Computed values

When hexagonal K3Mo2O7Br [P63/mmc] is calculated with r2SCAN+rVV10, the volume is 19 A^3/atom.
When orthorhombic CaB4 [Pnma] is calculated with r2SCANh, the calculated min. direct gap is 1.03 eV, the density is 2.82 g cm⁻³ and the energy above the convex hull of competing phases is 76 meV/atom.
When tetragonal Ag2InGaTe4 [I-4] is calculated with r2SCAN+rVV10, the magnetization M is 0.0 μB/atom.
We ran r²SCAN on hexagonal LiTiAlB6 [P6mm] and found that its magnetization M is 0.0 μB/atom.
We ran r²SCAN on the (11-1) surface of Al2Si2O7 [C2/c] and found that its IP is 8.3 eV.
We ran HSE on hexagonal TlYO3 [P63cm] and found that its calculated VBM–CBM gap is 2.3 eV.
We ran r2SCAN+D3 on the (20-25) surface plane of rhombohedral Sr2ZnTaO6 [R-3] and found that its surface energy γ is 1.1 J/m².
When monoclinic Hg4Ga2Te6IBr [Pm] is calculated with r²SCAN, the ε_elec from r2SCAN is 8.58.
We ran r2SCAN+rVV10 on tetragonal K3As6P [P41] and found that its magnetization M is 0.0 μB/atom.
We ran r2SCAN+rVV10 on the (21-30) surface plane of hexagonal HfTaAs2 [P-6m2] and found that its surface energy γ is 2.0 J/m².
When rhombohedral Cd6TeO6F6 [R-3] (temperature: 300) is calculated with Boltzmann equation in PET-MAD, on a structure that the potential relaxed and DFT didn't, the off-diagonal fraction κ_OD/κ_L at 300 K (phonon Boltzmann transport, MLFF) is 19.00 %, the proportion of heat-carrying phonon scattering due to 4-phonon interactions at 300 K (Peierls-Boltzmann equation, machine-learning force field) is 10.0 %, the MLIP-BTE mean free path Λ_50 at 50% thermal conductivity accumulation at 300 K is 36.3 nm, the BTE-calculated a-axis lattice thermal conductivity κ_L at T = 300 K using a machine learning potential (MLP) is 2.71 W m⁻¹ K⁻¹, the lattice thermal conductivity along the b axis at 300 K from the Boltzmann transport equation with a machine-learning potential is 2.71 W m⁻¹ K⁻¹ and the lattice thermal conductivity κ_L in the c direction at 300 K from the phonon BTE with a machine learning interatomic potential is 2.18 W m⁻¹ K⁻¹.
We ran HSE06 with spin-orbit coupling on orthorhombic CsKSb [Pnma] and found that its energy gap E_g from HSE06 with spin-orbit interaction is 0.61 eV and its signed inversion gap at the HSE06 level (positive if normal, negative if inverted) is 0.61 eV.
When orthorhombic Cd2ZnGa3As3S3 [Pmm2] is calculated with r²SCAN, the density is 4.94 g cm⁻³, the energy above the convex hull of competing phases is 30 meV/atom and the crystal binding energy relative to isolated atoms is 3.10 eV/atom.
We ran Boltzmann equation in PET-MAD, on a structure that the potential relaxed and DFT didn't on LiCaN [Pca21] (temperature: 300) and found that its off-diagonal fraction κ_OD/κ_L at 300 K (phonon Boltzmann transport, MLFF) is 27.51 %, its proportion of heat-carrying phonon scattering due to 4-phonon interactions at 300 K (Peierls-Boltzmann equation, machine-learning force field) is 8.0 %, its MLIP-BTE mean free path Λ_50 at 50% thermal conductivity accumulation at 300 K is 15.4 nm, its BTE-calculated a-axis lattice thermal conductivity κ_L at T = 300 K using a machine learning potential (MLP) is 2.70 W m⁻¹ K⁻¹, its lattice thermal conductivity along the b axis at 300 K from the Boltzmann transport equation with a machine-learning potential is 3.08 W m⁻¹ K⁻¹ and its lattice thermal conductivity κ_L in the c direction at 300 K from the phonon BTE with a machine learning interatomic potential is 2.17 W m⁻¹ K⁻¹.
When rhombohedral Li3Al4AsS6 [R3] (temperature: 300) is calculated with r²SCAN, the max. principal κ_L (300 K, BTE, r2SCAN) is 19.38 W m⁻¹ K⁻¹, the directionally averaged lattice thermal conductivity κ_l at 300 K for a monoisotopic composition (Peierls–Boltzmann equation, r2SCAN) is 19.45 W m⁻¹ K⁻¹, the r2SCAN BTE 4ph share of heat-carrying phonon scattering at T = 300 K is 8.6 %, the phonon mean free path at 50% cumulative lattice thermal conductivity at 300 K (BTE, r2SCAN) is 238.7 nm, the a-axis lattice thermal conductivity at 300 K (r2SCAN, phonon BTE) is 19.38 W m⁻¹ K⁻¹ and the r2SCAN lattice thermal conductivity κ_L in the b direction at 300 K from the phonon Boltzmann equation is 19.38 W m⁻¹ K⁻¹.
When YScO3 [R-3] is calculated with HSE06+D3, the calculated VBM–CBM gap is 6.3 eV. Experimentally, YScO3 (phase not stated) has a band gap of 5.8 eV (film, co-sputtered on Ge).